Simulation summary

Compound; Symmetry; Case; Functional; Theoretical energy gap [eV]
(11-20) Sn3SSeTe surface; P3m1, no. 156; 6.4 Å thick film; HSE06; 0.8